DFT results

Q: What does RPBE give for Cu grain-boundary diffusion in fcc Al along the Σ5 (310)[001] symmetric tilt boundary (remark: the same calculation in r2SCAN missed its lab check)?
A: The [001] diffusion activation energy, migration plus any defect formation is 0.54 eV, the [1-30] diffusion activation energy, migration plus any defect formation is 1.12 eV, the change in diffusion activation energy from bulk to boundary (direction of lowest activation energy) is -0.60 eV and the activation energy in the easiest direction minus the bulk value, plus the segregation energy is -0.94 eV.

Q: What does DFT-PBEsol give for niobium diffusion along the Σ11 (113)[1-10] symmetric tilt grain boundary in face-centered cubic iridium (remark: the same calculation in r2SCAN missed its lab check)?
A: The [1-10] diffusion activation energy, migration plus any defect formation is 3.03 eV, the [33-2] diffusion activation energy, migration plus any defect formation is 4.20 eV, the change in diffusion activation energy from bulk to boundary (direction of lowest activation energy) is -1.70 eV and the activation energy in the easiest direction minus the bulk value, plus the segregation energy is -1.81 eV.

Task: estimate the DFT-PBEsol result for hydrogen diffusion along the CSL heterointerface of Cu(111) and β-phase Si3N4(0001) (matched at 9:1 surface cells, rotated by 0°, Si3N4 strained by -0.3% and -0.3%) (remark: the same calculation in r2SCAN missed its lab check; an idealized interface).
Answer: [-101] diffusion activation energy, migration plus any defect formation 0.70 eV, [1-21] diffusion activation energy, migration plus any defect formation 0.70 eV, change in diffusion activation energy from bulk to boundary (direction of lowest activation energy) 0.29 eV and activation energy in the easiest direction minus the bulk value, plus the segregation energy -0.09 eV

Q: What does RPBE give for Ti grain-boundary diffusion in fcc Rh along the Σ5 (310)[001] symmetric tilt boundary (remark: the same calculation in r2SCAN missed its lab check; may depend on the cell's width)?
A: The [001] diffusion activation energy, migration plus any defect formation is 1.38 eV, the [1-30] diffusion activation energy, migration plus any defect formation is 1.44 eV, the change in diffusion activation energy from bulk to boundary (direction of lowest activation energy) is -2.08 eV and the activation energy in the easiest direction minus the bulk value, plus the segregation energy is -2.23 eV.